First-principles data

Within r2SCAN shifted to the HSE06 gap, Cd3TeO6 in P21/c is found to have a principal index of refraction at λ = 589 nm with vibration direction 55° from c of 2.09, a real part of the refractive index at 589 nm with the electric field 20° off the a axis of 2.09 and a refractive index at 589 nm for light polarized along b of 2.10. VBr2 in P-3m1 was studied in r2SCAN+U+rVV10 shifted to the HSE06 gap, where its index of refraction at 589 nm for light polarized perpendicular to the c-axis equals 2.04 and its c-axis refractive index at 589 nm equals 1.96. C10H14Cd2Cl4CuN4O8 in P-1 was studied in r2SCAN+rVV10 shifted to the HSE06 gap, where its principal index of refraction at λ = 589 nm with vibration direction 58° from c equals 1.52, its principal index of refraction at λ = 589 nm with vibration direction 34° from c equals 1.75 and its real part of the refractive index at 589 nm with the electric field 45° off the a axis equals 1.79. CuAlBrCl3 in P1 was studied in r2SCAN+rVV10 shifted to the HSE06 gap, where its refractive index n at 32° from [010] (λ = 589 nm) equals 1.78, its real part of the refractive index at 589 nm with the electric field 22° off the a axis equals 1.79 and its refractive index n at 61° from [010] (λ = 589 nm) equals 1.81.